Computed values

CdHg6ZnSe8 (space group P-42m), neutral Hg-on-Se antisite (next to 3 Hg and 1 Zn), 32-atom cell / HISS / calculated largest spacing between adjacent energy levels near the Fermi level: 0.338 eV / calculated E_LUMO − E_HOMO: 0.338 eV